Computed values

## GeSc2Te4, sheet
WC results
remark: doubtful: the k-mesh, or the interpolation on it, may be too coarse
work function: 5.12 eV